First-principles data

| Crystal | Space group | System | Functional | Remark | Result |
|---|---|---|---|---|---|
| orthorhombic SnGe3S2Se2 | Imm2 | - | MACE-MPA-0 (machine-learned potential) | without LO-TO splitting | maximum zone-center phonon frequency (no LO-TO splitting) 275 cm-1 |
| tetragonal Zn3SeTe2 | I-4m2 | - | PBEsol | - | elastic constant C13 43.82 GPa; elastic constant C33 73.23 GPa; elastic constant C44 33.40 GPa; Poisson's ratio (Voigt–Reuss–Hill average) 0.301; polycrystalline longitudinal sound velocity 3.954 km s⁻¹; transverse elastic wave velocity in the polycrystal 2.110 km s⁻¹ |
| rhombohedral In | R-3m | - | LDA | doubtful | mean Fermi velocity ⟨vF⟩ 11.11 10⁵ m/s |
| rhombohedral GaInP2 | R3m | - | PBE | - | harmonic average of the effective mass of holes over crystal directions 0.155 mₑ |
| rhombohedral BiSb3SeTe5 | R3m | +2.25% [100]/[010] shear strain | MACE-MPA-0+D3(BJ) (machine-learned potential) | - | strain energy Es 1.089 meV per atom; shear stress 0.497 GPa |
| rhombohedral Zr3Hf2C5 | R-3m | - | PBE | - | atomic volume 12.9 Å3/atom |
| Al2PAs | R3m | - | r2SCAN | - | calculated Eg (direct) 2.636 eV |
| tetragonal MgCl2 | P42/mnm | - | PW91 | - | harmonic average of the effective mass of holes over crystal directions 1.587 mₑ |